ScCrW4 (space group Cm) by GGA-PBEsol => D(E) averaged from about 0.4 eV below to about 0.4 eV above EF 0.747 states/eV per atom, formation energy referenced to the C2/m phases of ScCr₅ and ScW₅ 8.521 meV per atom
wurtzite-stannite HgCu₂SiS₄, Fe substitutional on Hg (Fe(Hg)), 1/4 substitution by AM05 => total spin moment ms of the cell 4 Bohr magnetons, largest local magnetic moment (spin contribution) 3.260 Bohr magnetons
GaRhFeRu (space group F-43m), (110) facet, thickness t = 4.2 Å by WC => work function φ 4.70 eV
Rh₂CrTe₄ (space group C2/m), (001) facet, thickness t = 11.8 Å by r²SCAN => D(E) averaged from about 0.2 eV below to about 0.2 eV above EF 0.607 states/eV per atom, electron spin polarization in an energy window around EF 21.66 %, largest local magnetic moment (spin contribution) 3.231 Bohr magnetons
SnAu₅Y₆ (space group Cmmm) by HSE => D(E) averaged from about 0.4 eV below to about 0.4 eV above EF 0.486 states/eV per atom
Sn₃CuPd₁₂ (space group P4/mmm), Ge substitutional on Sn (Ge(Sn)) (site 1 of 2), 1/6 substitution by r2SCAN+SOC => D(E) averaged from about 0.4 eV below to about 0.4 eV above EF 0.613 states/eV per atom
PtCoO2 (space group R-3m), Li substituting for Co, 1 in 7 by vdW-DF3-opt2 => D(E) averaged from about 0.4 eV below to about 0.4 eV above EF 0.602 states/eV per atom
Bi₂Ti₆P (space group P-62m) by GGA-PBEsol => E_f -0.57 eV/atom
Ag₃Pd₁₂V (space group P4/mmm), neutral Pd monovacancy (v(Pd)) (site 2 of 5), 32-atom supercell, referenced to the pure elements by MS-PBEl (remark: doubtful: it includes the strain energy of another functional's geometry) => E_form 1.16 eV
MgRhCuSn (space group F-43m), (110) surface, 6.7 Å film by GGA-PBEsol => calculated band gap 0.00 eV
Ti5Co6Cu (space group Immm), (001) surface, 18.1 Å film by GGA-PBEsol => work function φ 4.51 eV
Zr3NbCu2 (space group P4/mmm), Ta substituting for Nb, 1 in 4 by HSE (remark: doubtful: it includes the strain energy of another functional's geometry) => substitutional energy -0.23 eV